{"compound": "ZrFeRhGa (110) surface", "space_group": "F-43m", "system": "8.6 Å thick", "method": "DFT-PBEsol", "work function [eV]": 4.3}
{"compound": "LaPdP (11-20) surface", "space_group": "P63/mmc", "system": "6.3 Å thick", "method": "SG4", "work function [eV]": 3.4}
{"compound": "Pd3In (10-10) surface", "space_group": "P63/mmc", "system": "9.8 Å thick", "method": "r2SCAN+SOC", "work function [eV]": 4.7}
{"compound": "URuB4 (010) surface", "space_group": "Cmmm", "system": "9.3 Å thick", "method": "PBEsol+SOC", "work function [eV]": 3.3}
{"compound": "SrIr2As2", "space_group": "I4/mmm", "system": "(100) surface, 4.0 Å film", "method": "DFT-PBEsol", "work function [eV]": 4.6}
{"compound": "CuSn4 (100) surface", "space_group": "P4/nbm", "system": "6.3 Å thick", "method": "DFT-PBEsol", "work function [eV]": 4.1}
{"compound": "Fe3Co5 (11-20) surface", "space_group": "P3m1", "system": "4.9 Å thick", "method": "DFT-r2SCAN", "work function [eV]": 4.3}
{"compound": "Pt4Sn (001) surface", "space_group": "Imma", "system": "7.3 Å thick", "method": "DFT-r2SCAN", "work function [eV]": 5.0}